- Sb3AsSe8 [Cm]: DFT-LDA (remark: doubtful: it includes the strain energy of another functional's geometry) energy of mixing from AsSe2 and SbSe2 in the C2/m structure 8.876 meV/atom